{"formula": "HfSe6Zr2", "sg": "P-1", "xc": "LDA", "calculated energy gap between occupied and unoccupied states [eV]": 0.000}
{"formula": "MoO12W3", "sg": "P4mm", "case": "neutral Mo antisite on the W site (MoW) (site 3 of 3), supercell size: 32 atoms", "xc": "PBEsol", "calculated energy gap between occupied and unoccupied states [eV]": 0.117}
{"formula": "Si7Ge6Sn", "sg": "Cm", "case": "B substituting for Si (site 6 of 7), 1 in 21", "xc": "GFN1-xTB (tight binding)", "calculated energy gap between occupied and unoccupied states [eV]": 0.000}
{"formula": "AlAsInSb", "sg": "Pmm2", "case": "Ge incorporated on the As sublattice (GeAs), 25% Ge doping", "xc": "PBEsol", "calculated energy gap between occupied and unoccupied states [eV]": 0.000}
{"formula": "In3P2Sb", "sg": "P3m1", "case": "Ge incorporated on the Sb sublattice (GeSb), 1/4 substitution", "xc": "r²SCANh", "calculated energy gap between occupied and unoccupied states [eV]": 0.000}
{"formula": "AlGa5P3Sb3", "sg": "P3m1", "case": "neutral Ga vacancy defect (VGa) (site 4 of 5), supercell size: 36 atoms", "xc": "PBE", "remark": "doubtful: the moment doesn't fit the electron count, so bands are partly filled on this k-mesh", "calculated energy gap between occupied and unoccupied states [eV]": 0.000}
{"formula": "Ga5N2As3", "sg": "Cm", "case": "neutral He interstitial, 30-atom cell", "xc": "PBEsol", "calculated energy gap between occupied and unoccupied states [eV]": 0.000}
{"formula": "GaAlAsSb", "sg": "Pm", "case": "neutral Al vacancy (site 2 of 4), 32-atom cell", "xc": "PBE", "calculated energy gap between occupied and unoccupied states [eV]": 0.000}
{"formula": "Ca2NF (calcium nitride fluoride)", "sg": "R-3m", "case": "neutral N vacancy defect (VN), supercell size: 28 atoms", "xc": "HSE06@PBE", "calculated energy gap between occupied and unoccupied states [eV]": 1.130, "net spin magnetisation per cell [μB]": 1, "maximum spin magnetic moment on a single atom [μB]": 0.018}
{"formula": "In2GaN3", "sg": "Cm", "case": "Pb substituting for Ga (site 2 of 2), 16.7% Pb", "xc": "PBE+D3(BJ)", "calculated energy gap between occupied and unoccupied states [eV]": 0.000}
{"formula": "MgS3Te3Zn5", "sg": "Pm", "case": "neutral Zn antisite on the Te site (ZnTe) (site 1 of 3), supercell size: 24 atoms", "xc": "PBEsol", "calculated energy gap between occupied and unoccupied states [eV]": 0.000}
{"formula": "As2In5Sb3", "sg": "Cm", "case": "neutral As vacancy defect (VAs) (site 2 of 2), supercell size: 30 atoms", "xc": "BLYP", "calculated energy gap between occupied and unoccupied states [eV]": 0.000}
{"formula": "AlInO3", "sg": "P63/mmc", "case": "neutral O vacancy defect (VO) (4-fold site), supercell size: 40 atoms", "xc": "GLLB-SC", "calculated energy gap between occupied and unoccupied states [eV]": 2.004}
{"formula": "AgAsSr", "sg": "P63/mmc", "case": "neutral interstitial H atom (H_i), supercell size: 24 atoms", "xc": "r2SCAN", "calculated energy gap between occupied and unoccupied states [eV]": 0.000}
{"formula": "As6In7P", "sg": "R3", "case": "Pb incorporated on the In sublattice (PbIn) (site 1 of 3), 1/14 substitution", "xc": "PBEsol", "calculated energy gap between occupied and unoccupied states [eV]": 0.000}
{"formula": "S3SeTiZr", "sg": "P3m1", "xc": "PBE", "calculated energy gap between occupied and unoccupied states [eV]": 0.000}
{"formula": "W2S3Se", "sg": "P3m1", "case": "neutral Se-on-W antisite (next to 6 S), 24-atom cell", "xc": "HSE06", "calculated energy gap between occupied and unoccupied states [eV]": 0.649}
{"formula": "Al5GaSb6", "sg": "Pm", "case": "neutral Ga antisite on the Sb site (GaSb) (site 3 of 6), supercell size: 24 atoms", "xc": "PBE+D3", "calculated energy gap between occupied and unoccupied states [eV]": 0.000}
{"formula": "InGaAsSb", "sg": "Pmm2", "case": "Zn substituting for Ga, under -2.4% of biaxial strain in the (100) plane ({100} on the underlying tetragonal axes), 25% Zn", "xc": "PBEsol", "calculated energy gap between occupied and unoccupied states [eV]": 0.000}
{"formula": "VO2", "sg": "Pnma", "xc": "LDA+U", "calculated energy gap between occupied and unoccupied states [eV]": 0.837}
{"formula": "cubic barium tin oxide", "case": "K incorporated on the Ba sublattice (KBa), 12.5% K doping", "xc": "rev-vdW-DF2", "calculated energy gap between occupied and unoccupied states [eV]": 0.000}
{"formula": "NbSSe", "case": "neutral S-on-Se antisite in a sheet, 36-atom cell", "xc": "PBEsol", "calculated energy gap between occupied and unoccupied states [eV]": 0.000}
{"formula": "CuGaSTe", "sg": "R3m", "xc": "PBE", "calculated energy gap between occupied and unoccupied states [eV]": 0.034}
{"formula": "ZnSnN2 (zinc tin nitride)", "sg": "R3m", "case": "neutral Zn vacancy defect (VZn), supercell size: 28 atoms", "xc": "PBE0", "remark": "doubtful: the moment doesn't fit the electron count, so bands are partly filled on this k-mesh", "calculated energy gap between occupied and unoccupied states [eV]": 0.000, "net spin magnetisation per cell [μB]": 1.75, "maximum spin magnetic moment on a single atom [μB]": 0.427}
{"formula": "Al6As5Sb", "sg": "P31m", "case": "neutral As vacancy defect (VAs) (site 2 of 2), supercell size: 36 atoms", "xc": "HSE06", "calculated energy gap between occupied and unoccupied states [eV]": 0.000, "maximum spin magnetic moment on a single atom [μB]": 0.111}
{"formula": "Ge4Si5Sn3", "sg": "P3m1", "xc": "PBE0", "calculated energy gap between occupied and unoccupied states [eV]": 0.095}
{"formula": "GaY2N3", "sg": "P3m1", "case": "neutral Y vacancy (site 2 of 2), 24-atom cell", "xc": "HSE06@PBE", "calculated energy gap between occupied and unoccupied states [eV]": 0.782, "net spin magnetisation per cell [μB]": 3, "maximum spin magnetic moment on a single atom [μB]": 0.245}
{"formula": "GeO2", "sg": "P43212", "case": "neutral Ge vacancy, 24-atom cell", "xc": "HSE06@PBE", "calculated energy gap between occupied and unoccupied states [eV]": 2.352, "net spin magnetisation per cell [μB]": 4, "maximum spin magnetic moment on a single atom [μB]": 0.584}
{"formula": "SnSSe", "sg": "P3m1", "case": "P substituting for S (site 1 of 2), 1 in 8", "xc": "HSE06", "remark": "doubtful: the step to a band edge, which was taken from another method's bands, may not hold here", "calculated energy gap between occupied and unoccupied states [eV]": 0.000}
{"formula": "Cu2O4Pd", "sg": "C2/c", "xc": "HSE03", "calculated energy gap between occupied and unoccupied states [eV]": 0.085}
{"formula": "zinc orthosilicate phase II", "case": "neutral Si vacancy defect (VSi), supercell size: 28 atoms", "xc": "HSE06@PBE", "calculated energy gap between occupied and unoccupied states [eV]": 1.738, "net spin magnetisation per cell [μB]": 4, "maximum spin magnetic moment on a single atom [μB]": 0.469}
{"formula": "Ge3N8SiSn2", "sg": "Cm", "case": "neutral N vacancy defect (VN) (site 3 of 6), supercell size: 28 atoms", "xc": "r²SCAN+D3(BJ)", "calculated energy gap between occupied and unoccupied states [eV]": 0.000}